Calculated properties

formula	space group	system	functional	result
TaMoC2	P-3m1	-	PET-OMAD-S (machine-learned potential)	elastic constant C44 223.6 GPa; Poisson's ratio (Hill average) 0.237; longitudinal speed of sound in a polycrystal 7.148 km/s; transverse speed of sound in a polycrystal 4.198 km/s; elastic Debye temperature 627.1 K
rock-salt potassium hydride	-	-	DFT (PBE)	elastic constant C44 10.32 GPa; Poisson's ratio (Hill average) 0.194; longitudinal speed of sound in a polycrystal 4.397 km/s; transverse speed of sound in a polycrystal 2.710 km/s; elastic Debye temperature 312.6 K
YRbS₂	R-3m, no. 166	-	PET-OMAD-S (machine-learned potential)	elastic constant C44 26.82 GPa; Poisson's ratio (Hill average) 0.245; longitudinal speed of sound in a polycrystal 4.638 km/s; transverse speed of sound in a polycrystal 2.694 km/s; elastic Debye temperature 298.9 K
ZnBeS₂	P6₃mc, no. 186	-	PET-OMat-S (machine-learned potential)	elastic constant C44 39.09 GPa; Poisson's ratio (Hill average) 0.259; longitudinal speed of sound in a polycrystal 6.431 km/s; transverse speed of sound in a polycrystal 3.667 km/s; elastic Debye temperature 469.1 K
NaCl-type strontium sulfide	-	-	DFT-LDA	elastic constant C44 26.67 GPa; Poisson's ratio (Hill average) 0.239; longitudinal speed of sound in a polycrystal 5.295 km/s; transverse speed of sound in a polycrystal 3.102 km/s; elastic Debye temperature 346.2 K
GaAlCdS₄	I-4, no. 82	-	PET-OMAD-S (machine-learned potential)	elastic constant C44 32.30 GPa; highest zone-centre vibration of the computed cell 439.1 cm⁻¹; energy of mixing from CdGa2S4 and CdAl2S4 in the I-4 structure -0.427 meV/atom; Poisson's ratio (Hill average) 0.262; longitudinal speed of sound in a polycrystal 4.462 km/s; transverse speed of sound in a polycrystal 2.533 km/s
chalcopyrite lithium gallium telluride	-	P = 2 GPa	PET-OMAD-S (machine-learned potential)	elastic constant C44 19.95 GPa; Poisson's ratio (Hill average) 0.338; longitudinal speed of sound in a polycrystal 3.364 km/s; transverse speed of sound in a polycrystal 1.663 km/s; elastic Debye temperature 184.0 K
SnNi₂Li	Fm-3m, no. 225	-	DFT (PBEsol)	elastic constant C44 79.39 GPa; Poisson's ratio (Hill average) 0.393